DFT results

We ran r2SCAN on AgVO3 (P21/m) and found that its specific heat at constant volume at 298 K is 0.465 kJ/(kg K).
We ran r²SCAN+rVV10 and PBEsol+U on CuMnInTe3 (Cm) (remark: signs depend on the cell's orientation) and found that its piezoelectric tensor component e11 is -0.03 C/m2, its piezoelectric tensor component e12 is -0.03 C/m2, its piezoelectric tensor component e13 is 0.01 C/m2, its piezoelectric tensor component e15 is 0.04 C/m2, its piezoelectric tensor component e24 is 0.01 C/m2 and its piezoelectric tensor component e26 is -0.02 C/m2.
When CuFeF6 (R-3) (absolute temperature 600 K) is calculated with r²SCAN+U, the a-axis lattice thermal conductivity of a single 100 nm grain is 3.6 W m⁻¹ K⁻¹, the κL ∥ b (within one 100 nm grain) is 3.6 W m⁻¹ K⁻¹ and the single-grain lattice thermal conductivity κl (c axis, 100 nm grain) is 5.0 W m⁻¹ K⁻¹.
We ran r2SCAN on chalcopyrite Ga0.5Al0.5P (absolute temperature 600 K) and found that its frequency at 50% cumulative lattice thermal conductivity is 50 1/cm and its frequency at 90% cumulative lattice thermal conductivity is 140 1/cm.
We ran HSE06 on CsIn(HPO4)2 (P-1) and found that its high-frequency dielectric constant ε∞ is 2.56, its real part of the refractive index is 1.60, its birefringence is 0.025, its R (below Eg) is 0.053 and its electronic polarizability is 15.1 Å³ per formula unit.
We ran r2SCAN on La2O2Te (P63/mmc) (absolute temperature 600 K) and found that its median phonon mean free path for heat conduction is 18 nm, its median phonon group velocity (heat-carrying modes) is 2.4 km/s and its median relaxation time of heat-carrying phonons is 7.0 ps.
When conduction electrons in Cu2MgSnS4 (I-42m) is calculated with r²SCAN + SOC (remark: The undoped crystal's own electrons and holes change the coefficient by 10 μV/K or more up to 10¹⁸ per cm³ at 900 K, and the second set's often at heavier doping and lower temperature too. Those values hang on the gap, and on giving electrons and holes the same relaxation time. r2SCAN usually makes a gap too narrow. HSE06 gives these bands a gap of 1.47 eV), the S (900 K, doping 1e+18 cm⁻³) is -260 μV K⁻¹, the S (900 K, doping 1e+19 cm⁻³) is -246 μV K⁻¹ and the S (900 K, doping 1e+20 cm⁻³) is -119 μV K⁻¹.
We ran HSE06 + SOC on CuPtPS2 (Cmc21) and found that its intrinsic Seebeck coefficient at 600 K with DOS scattering is 469 μV K⁻¹ and its intrinsic Seebeck coefficient at 900 K with DOS scattering is 366 μV K⁻¹.